Simulation summary

HISS gives missing O atom with N added, near the boundary of amorphous SiO2 on amorphous InGaZnO4 (model 2) (6.6 Å into the a-InGaZnO4 from interface 1) (remark: one site in one model; a nearby site is lower; a lower state of another sort isn't counted; a lower structure may be missing; the passivant doesn't stay bonded at the defect; includes a wider rearrangement of the stack; an unsure charge correction; not checked against measurements) an energy gain on capture of a free N atom (positive if bound), Fermi level at the a-InGaZnO4 valence band maximum of 10.05 eV.